DFT results

The reaction O-H* + Hf(NMe2)4 → O-Hf(NMe2)3* + HNMe2 (Hf(NMe2)4 = tetrakis(dimethylamido)hafnium) at a full inhibitor layer of butyltrihydroxysilane (bound by Si(nBu)(OH)3 + H* → SiC4H11O2* + H2O; 2.8 per nm²) on amorphous SiO2 with 4.1 OH per nm² (1.45 nm² cell, gas at 10 Pa) was studied in transition-state theory on optB88-vdW//r²SCAN+rVV10 (remark: not checked against measurements; an unconfirmed saddle; one patch of a glass that a learned potential made; the separated products may be too high; the slab has a lower form; with estimated vibrations), where its log10(r_net / s⁻¹) per site at 150 °C, competing reactions neglected equals 1.0, its log10(r_net / s⁻¹) per site at 250 °C, competing reactions neglected equals 0.1 and its log10(r_net / s⁻¹) per site at 350 °C, competing reactions neglected equals -0.8.